1. MnV2O4 in I41/amd: r2SCAN energy of formation -2.5 eV per atom
2. Pb15YbSe16 in Im-3m, no spin: r2SCAN+rVV10 energy of formation -0.8 eV per atom
3. AgFeMo2O8 in C2/c: r2SCAN+rVV10 energy of formation -1.8 eV per atom
4. CrSi31O64 in C2: r2SCAN energy of formation -3.0 eV per atom